Calculated properties

Task: estimate the r2SCAN meta-GGA result for Ca3PbH2 [Cmcm] (at 600 K).
Answer: phonon frequency at 50% of cumulative κ_lat (grain size 100 nm) 47 cm-1 and phonon frequency at 90% of cumulative κ_lat (grain size 100 nm) 219 cm-1

Task: estimate the r²SCAN + SOC result for holes in Li4Pt3Si [R32] (remark: The undoped crystal's own electrons and holes change the coefficient by 10 μV/K or more up to 10²¹ per cm³ at 300 K, up to 10²¹ at 600 K and up to 10²¹ at 900 K, and the second set's often at heavier doping and lower temperature too. Those values hang on the overlap, and on giving electrons and holes the same relaxation time. HSE06 gives these bands no gap).
Answer: thermopower at 300 K for a doping level of 1e+18 cm⁻³ 0 μV K⁻¹, thermopower at 300 K for a doping level of 1e+19 cm⁻³ 0 μV K⁻¹, thermopower at 300 K for a doping level of 1e+20 cm⁻³ 0 μV K⁻¹ and thermopower at 300 K for a doping level of 1e+21 cm⁻³ 3 μV K⁻¹

Q: What does r2SCAN meta-GGA give for ZnC2O4 [P21/c]?
A: The minimum C–O interatomic distance is 1.25 angstrom and the minimum Zn–O interatomic distance is 1.98 angstrom.

Q: What does r²SCAN+U give for Ag3NiF7 [#12]?
A: The V/N is 13 Å^3/atom.

Q: What does r2SCAN meta-GGA give for half-Heusler TmNiSb?
A: The 1D u_rms(Tm) at 0 K is 0.031 angstrom, the 1D u_rms(Ni) at 0 K is 0.043 angstrom and the 1D u_rms(Sb) at 0 K is 0.033 angstrom.

Q: What does r²SCAN+rVV10 give for ordered MoSe1.5S0.5 [#187] (T = 600 K)?
A: The cubic anharmonic force as a percentage of the harmonic force at classical thermal displacements is 17, the percentage share of four-phonon interactions in the scattering of heat-conducting phonons is 4 and the coherences' conductivity κC as a percentage of total lattice thermal conductivity is 0.00.

Task: estimate the r2SCAN meta-GGA result for the P 2p core level of Ba4P2O [#64] (reference: CoP, in space group 62).
Answer: binding energy with respect to the top of the valence band 126.32 eV, core-level shift -3.18 eV, initial-state CLS -3.53 eV and final-state contribution to the core-level shift 0.35 eV

Q: What does r²SCAN+U give for LaNiO3 [R-3c]?
A: The 1D u_rms(La) at 298 K is 0.071 angstrom, the 1D u_rms(Ni) at 298 K is 0.055 angstrom and the 1D u_rms(O) at 298 K is 0.090 angstrom.

Q: What does r²SCAN+rVV10 give for GaCr3VTe8 [R3m] (at 300 K)?
A: The median free path of the heat carriers is 29 nm, the median vg (heat carriers) is 1.8 km s⁻¹ and the thermal-conductivity-weighted median phonon lifetime is 13 ps.

Task: estimate the r2SCAN meta-GGA result for GaTaF6 [Fm-3m].
Answer: minimum Ta–F interatomic distance 1.91 angstrom and minimum Ga–F interatomic distance 2.62 angstrom

Task: estimate the r2SCAN meta-GGA result for Cs2ZrMo3O12 [C2/c].
Answer: wavenumber of the highest-lying longitudinal polar phonon 973 cm-1

Task: estimate the r2SCAN meta-GGA result for Y(CN2)F [#63] (T = 600 K).
Answer: median free path of the heat carriers 7.3 nm, median vg (heat carriers) 3.4 km s⁻¹ and thermal-conductivity-weighted median phonon lifetime 2.0 ps

Task: estimate the HSE06 + SOC result for electrons in ordered MgTe0.25Se0.75 [#160].
Answer: peak relaxation-time-normalized power factor at 300 K 1.9 ×10¹⁰ W/(m K² s), peak relaxation-time-normalized power factor at 600 K 5.1 ×10¹⁰ W/(m K² s) and peak relaxation-time-normalized power factor at 900 K 10 ×10¹⁰ W/(m K² s)

Q: What does HSE06 + SOC give for Ba2GaGeN [#11]?
A: The σ/τ in the direction of maximum conductivity at zero doping and T = 300 K is 0.0069 ×10¹⁸ per Ω m s, the σ/τ in the direction of maximum conductivity at zero doping and T = 600 K is 0.66 ×10¹⁸ per Ω m s, the σ/τ in the direction of maximum conductivity at zero doping and T = 900 K is 3.7 ×10¹⁸ per Ω m s, the relaxation-time-normalized conductivity at 300 K (undoped, second-highest principal value) is 0.0016 ×10¹⁸ per Ω m s, the relaxation-time-normalized conductivity at 600 K (undoped, second-highest principal value) is 0.15 ×10¹⁸ per Ω m s and the relaxation-time-normalized conductivity at 900 K (undoped, second-highest principal value) is 0.83 ×10¹⁸ per Ω m s.

Task: estimate the r²SCAN+U result for SrMn6O11 [#36].
Answer: average phonon frequency of the Sr atoms 116 cm-1, average phonon frequency of the Mn atoms 293 cm-1 and average phonon frequency of the O atoms 435 cm-1

Q: What does HSE06 hybrid DFT give for CoGa2Se4 [#82]?
A: The electronic dielectric constant is 6.71, the refr. index is 2.59, the birefringence is 0.014, the optical reflectivity at photon energies below Eg is 0.196 and the electronic polarizability αe is 26.2 Å³ per formula unit.

Task: estimate the HSE06 + SOC result for ordered Mg0.5Cd0.5SnAs2 [#82].
Answer: intrinsic Saa(600 K) -504 μV K⁻¹, intrinsic Saa(900 K) -326 μV K⁻¹, Seebeck coefficient along c at zero doping and T = 600 K -487 μV K⁻¹ and Seebeck coefficient along c at zero doping and T = 900 K -312 μV K⁻¹

Task: estimate the r2SCAN meta-GGA result for Li2In2SiS6 [#9] (T = 300 K).
Answer: phonon frequency at 50% of cumulative κ_lat (grain size 100 nm) 39 cm-1 and phonon frequency at 90% of cumulative κ_lat (grain size 100 nm) 92 cm-1

Task: estimate the r2SCAN meta-GGA result for Tb3FeGaS7 [#173].
Answer: average phonon frequency of the Tb atoms 98 cm-1, average phonon frequency of the Fe atoms 136 cm-1, average phonon frequency of the Ga atoms 191 cm-1 and average phonon frequency of the S atoms 244 cm-1

Q: What does r2SCAN meta-GGA give for PtSiS [#29]?
A: The root mean square displacement (RMSD) of Pt along the crystallographic a axis at 298 K is 0.054 angstrom, the root-mean-square displacement of platinum atoms along b at 298 K is 0.054 angstrom, the root mean square atomic displacement (Pt, ∥ c, 298 K) is 0.054 angstrom, the root mean square displacement (RMSD) of Si along the crystallographic a axis at 298 K is 0.062 angstrom, the root-mean-square displacement of silicon atoms along b at 298 K is 0.062 angstrom and the root mean square atomic displacement (Si, ∥ c, 298 K) is 0.063 angstrom.

Experimentally, Lu2O3 (Ia-3) has an electronic permittivity of 4.
Q: What does r2SCAN meta-GGA give for Lu2O3 [Ia-3]?
A: The dominant Raman mode frequency is 393 cm-1, the % of total integrated Raman intensity in the dominant peak is 64, the absolute Raman scattering efficiency of the strongest line is 95 ×10⁻⁹ per cm per sr, the total Raman efficiency S_tot is 150 ×10⁻⁹ per cm per sr and the average ion-clamped dielectric constant is 3.87.

Q: What does r2SCAN meta-GGA give for La3Ga5SiO14 [#143]?
A: The computed energy band gap is 4.5 eV.

Task: estimate the r²SCAN and r²SCAN+rVV10 result for Pb9TiO11 [#75] (remark: signs depend on the cell's orientation).
Answer: lattice contribution to the linear electro-optic coefficient r33 -0.17 pm/V, lattice contribution to the linear electro-optic coefficient r51 0.58 pm/V, lattice contribution to the linear electro-optic coefficient r13 -0.19 pm/V and lattice contribution to the linear electro-optic coefficient r41 -0.20 pm/V

Task: estimate the r2SCAN meta-GGA result for NaGe3P3 [Pmc21].
Answer: low-frequency dielectric constant 11

Task: estimate the r²SCAN+U result for Mn3Cr2Si3O12 garnet.
Answer: vibrational free energy at 50 K 82 meV per atom, vibrational free energy at 100 K 81 meV per atom, vibrational free energy at 200 K 75 meV per atom, vibrational free energy at 298 K 61 meV per atom, vibrational free energy at 600 K -12 meV per atom and vibrational free energy at 1000 K -161 meV per atom

Task: estimate the r²SCAN+rVV10 and r²SCAN result for Mg4Te3S [Pmm2].
Answer: dominant Raman mode frequency 114 cm-1, % of total integrated Raman intensity in the dominant peak 22, absolute Raman scattering efficiency of the strongest line 67 ×10⁻⁹ per cm per sr, total Raman efficiency S_tot 310 ×10⁻⁹ per cm per sr and average ion-clamped dielectric constant 4.78

Q: What does r2SCAN meta-GGA give for Sr2Zr3O8 [#12]?
A: The wavenumber of the most intense infrared band is 291 cm-1, the integrated intensity of the strongest infrared absorption band is 2881 km/mol, the IR intensity summed over all modes is 12272 km/mol and the wavenumber of the highest-lying longitudinal polar phonon is 669 cm-1.

Q: What does r2SCAN meta-GGA give for gamma-P3N5 [Imm2] (at 600 K)?
A: The phonon thermal conductivity is 34 W m-1 K-1, the isotopically pure lattice thermal conductivity is 34 W m-1 K-1, the lattice thermal conductivity at a grain size of 100 nm is 23 W m-1 K-1, the lattice component of thermal diffusivity is 9.5 mm²/s, the heat capacity at constant volume (Cv) is 3.55 MJ/(m³ K) and the Cv-weighted anharmonic phonon linewidth as % of frequency is 1.2.

Task: estimate the r²SCAN + SOC result for electrons in 3R-InSe.
Answer: peak relaxation-time-normalized power factor at 300 K 1.4 ×10¹⁰ W/(m K² s), peak relaxation-time-normalized power factor at 600 K 3.8 ×10¹⁰ W/(m K² s) and peak relaxation-time-normalized power factor at 900 K 14 ×10¹⁰ W/(m K² s)

Task: estimate the r2SCAN meta-GGA result for Mg2TaN3 [#36].
Answer: low-frequency dielectric constant 9

Task: estimate the r²SCAN and r²SCAN+rVV10 result for RbSb2 [C2/m].
Answer: electronic dielectric constant 8.00, lattice contribution to the static dielectric constant 2.84, refr. index 2.83, birefringence 0.914, optical reflectivity at photon energies below Eg 0.228 and electronic polarizability αe 20.1 Å³ per formula unit

Q: What does r²SCAN + SOC give for electrons in orthorhombic Ru2Ge3 (remark: The undoped crystal's own electrons and holes change the coefficient by 10 μV/K or more up to 10¹⁹ per cm³ at 600 K and up to 10²⁰ at 900 K, and the second set's often at heavier doping and lower temperature too. Those values, of which some even have their sign reversed, hang on the gap, and on giving electrons and holes the same relaxation time. In the DFT code and without spin-orbit coupling, HSE06 gives these bands a gap of 0.87 eV)?
A: The thermopower at 900 K for a doping level of 1e+18 cm⁻³ is 210 μV K⁻¹, the thermopower at 900 K for a doping level of 1e+19 cm⁻³ is -45 μV K⁻¹, the thermopower at 900 K for a doping level of 1e+20 cm⁻³ is -348 μV K⁻¹ and the thermopower at 900 K for a doping level of 1e+21 cm⁻³ is -174 μV K⁻¹.